According to ωB97X-D3(BJ), the gas-phase protolysis Hf(N(CH3)2)4 + CH3CH(CH3)OH → Hf(CH3CH(CH3)O)(N(CH3)2)3 + HN(CH3)2 has a first reactant's reacting Hf–N bond length of 2.05 Å, a Mayer bond index for the Hf-N bond that reacts in the first reactant of 1.04, a q(Hf) (Hirshfeld, reactant 1) of 0.70 e, a length of the hydrogen–oxygen bond that reacts in the second reactant of 0.96 Å and a H–O Mayer bond order in the second reactant (reacting bond) of 0.98.
At the B3LYP-D4/C-PCM level, the first intermediate in the aqueous cleavage of the Hf-N bond of HfF3-NH2 (a cluster model of the oxidised surface of a nitride of Hf) by H2O2 (keeping its O-O bond) (3 further explicit waters, etchant at 1 mol/L, a path on which the metal first binds the new group; at this point: with the bond whole and a new group other than water on the metal) shows an interatomic distance r(Hf-N) for the bond to the departing group of 2.388 Å.
At the B3LYP-D4/C-PCM level, the transition state in the aqueous cleavage of the Hf-N bond of HfF3-NH2 (a cluster model of the oxidised surface of a nitride of Hf) by OH⁻ (3 further explicit waters, etchant at 1 mol/L, hydrolysis; at this point: Hf-N breaks) shows an interatomic distance r(Hf-N) for the bond to the departing group of 2.923 Å and a magnitude of the unstable-mode frequency of 188 cm-1.